Simulation summary

* Ga2Pd8Te (Immm): r²SCAN plasma frequency 4.14 eV, rms Fermi velocity 5.31 ×10⁵ m/s, resistivity times mean free path 16.3 ×10⁻¹⁶ Ω m², lowest plasma frequency 3.89 eV, highest plasma frequency 4.36 eV, resistivity times mean free path along best axis 14.9 ×10⁻¹⁶ Ω m²
* CuPd2Mg4 (R-3m): r²SCAN plasma frequency 6.28 eV, rms Fermi velocity 8.53 ×10⁵ m/s, resistivity times mean free path 11.0 ×10⁻¹⁶ Ω m², lowest plasma frequency 5.93 eV, highest plasma frequency 6.44 eV, resistivity times mean free path along best axis 10.7 ×10⁻¹⁶ Ω m²
* Mg3Ca (Cmcm): r²SCAN plasma frequency 5.00 eV, rms Fermi velocity 6.97 ×10⁵ m/s, resistivity times mean free path 14.3 ×10⁻¹⁶ Ω m², lowest plasma frequency 4.52 eV, highest plasma frequency 5.25 eV, resistivity times mean free path along best axis 13.2 ×10⁻¹⁶ Ω m²
* SnTe2 (tin ditelluride) (P-3m1): r2SCAN+rVV10 plasma frequency 2.19 eV, rms Fermi velocity 4.35 ×10⁵ m/s, resistivity times mean free path 49.1 ×10⁻¹⁶ Ω m², lowest plasma frequency 2.02 eV, highest plasma frequency 2.48 eV, resistivity times mean free path along best axis 37.0 ×10⁻¹⁶ Ω m²
* MgFe6Ge4 (R-3m): r²SCAN plasma frequency 1.93 eV, rms Fermi velocity 2.38 ×10⁵ m/s, resistivity times mean free path 37.1 ×10⁻¹⁶ Ω m², lowest plasma frequency 1.11 eV, highest plasma frequency 2.23 eV, resistivity times mean free path along best axis 30.1 ×10⁻¹⁶ Ω m²
* AuSb2 (gold diantimonide) (Pnnm): r2SCAN+rVV10 plasma frequency 5.33 eV, rms Fermi velocity 8.15 ×10⁵ m/s, resistivity times mean free path 15.0 ×10⁻¹⁶ Ω m², lowest plasma frequency 4.62 eV, highest plasma frequency 5.85 eV, resistivity times mean free path along best axis 12.6 ×10⁻¹⁶ Ω m²
* Ag14MgGe (Amm2): r²SCAN plasma frequency 5.70 eV, rms Fermi velocity 8.59 ×10⁵ m/s, resistivity times mean free path 14.3 ×10⁻¹⁶ Ω m², lowest plasma frequency 5.50 eV, highest plasma frequency 5.85 eV, resistivity times mean free path along best axis 13.6 ×10⁻¹⁶ Ω m²
* Y3O2N (Pnma): r²SCAN plasma frequency 5.79 eV, rms Fermi velocity 8.22 ×10⁵ m/s, resistivity times mean free path 12.4 ×10⁻¹⁶ Ω m², lowest plasma frequency 5.40 eV, highest plasma frequency 6.17 eV, resistivity times mean free path along best axis 10.8 ×10⁻¹⁶ Ω m²
* BiInS2 (C2/m): r2SCAN+rVV10 plasma frequency 0.74 eV, rms Fermi velocity 4.11 ×10⁵ m/s, resistivity times mean free path 409 ×10⁻¹⁶ Ω m², lowest plasma frequency 0.43 eV, highest plasma frequency 0.95 eV, resistivity times mean free path along best axis 232 ×10⁻¹⁶ Ω m²
* InAgMg14 (P4/mmm): r²SCAN plasma frequency 6.61 eV, rms Fermi velocity 9.83 ×10⁵ m/s, resistivity times mean free path 11.6 ×10⁻¹⁶ Ω m², lowest plasma frequency 6.50 eV, highest plasma frequency 6.82 eV, resistivity times mean free path along best axis 11.0 ×10⁻¹⁶ Ω m²
* Ag6Cu3F14 (P1): r2SCAN+U plasma frequency 0.22 eV, rms Fermi velocity 0.34 ×10⁵ m/s, resistivity times mean free path 367 ×10⁻¹⁶ Ω m², lowest plasma frequency 0.13 eV, highest plasma frequency 0.28 eV, resistivity times mean free path along best axis 249 ×10⁻¹⁶ Ω m²
* SnLaCa2 (P4/mmm): r²SCAN plasma frequency 2.77 eV, rms Fermi velocity 4.25 ×10⁵ m/s, resistivity times mean free path 27.8 ×10⁻¹⁶ Ω m², lowest plasma frequency 2.31 eV, highest plasma frequency 2.97 eV, resistivity times mean free path along best axis 24.3 ×10⁻¹⁶ Ω m²
* Zr5Sb3 (P6_3/mcm): r²SCAN plasma frequency 2.47 eV, rms Fermi velocity 2.78 ×10⁵ m/s, resistivity times mean free path 25.5 ×10⁻¹⁶ Ω m², lowest plasma frequency 2.00 eV, highest plasma frequency 3.21 eV, resistivity times mean free path along best axis 17.2 ×10⁻¹⁶ Ω m²
* Fe4TiZr2As4 (Pm): r²SCAN plasma frequency 1.12 eV, rms Fermi velocity 1.47 ×10⁵ m/s, resistivity times mean free path 62.9 ×10⁻¹⁶ Ω m², lowest plasma frequency 0.83 eV, highest plasma frequency 1.36 eV, resistivity times mean free path along best axis 44.8 ×10⁻¹⁶ Ω m²
* PaPuP2 (R-3m): r²SCAN plasma frequency 2.11 eV, rms Fermi velocity 2.52 ×10⁵ m/s, resistivity times mean free path 30.4 ×10⁻¹⁶ Ω m², lowest plasma frequency 2.09 eV, highest plasma frequency 2.15 eV, resistivity times mean free path along best axis 30.3 ×10⁻¹⁶ Ω m²
* Cu2C3S3 (P-1): r²SCAN plasma frequency 1.72 eV, rms Fermi velocity 3.61 ×10⁵ m/s, resistivity times mean free path 64.6 ×10⁻¹⁶ Ω m², lowest plasma frequency 1.01 eV, highest plasma frequency 2.32 eV, resistivity times mean free path along best axis 39.5 ×10⁻¹⁶ Ω m²